DFT results

| Crystal | Case | Functional | Remark | Result |
|---|---|---|---|---|
| the Σ9 (111)/(-1-15)[1-10] asymmetric tilt grain boundary in CsCl-type NiAl | - | LAK + Landauer transport | the same calculation in r2SCAN missed its lab check on pure metals' clean boundaries | ASR (area-specific resistance) 0.957 fΩ m²; average electron reflection coefficient, incident from the (111) grain 51.9 %; average electron reflection coefficient, incident from the ($\bar{1}$$\bar{1}$5) grain 47.6 %; Landauer–Büttiker conductance per unit area 0.5192 ×10¹⁵ S/m² |
| the CsCl-type RuAl(110) / 7.9 O atoms per nm² / CsCl-type RuAl(110) junction | listed from the bottom up, close-packed rows parallel | r²SCAN + Landauer transport | this method missed its lab check on sharp joins of pure metals; an idealized interface | ASR (area-specific resistance) 2.06 fΩ m²; 1 − T̄ (T̄ = mean electron transmission probability) 73.7 %; Landauer–Büttiker conductance per unit area 0.3573 ×10¹⁵ S/m² |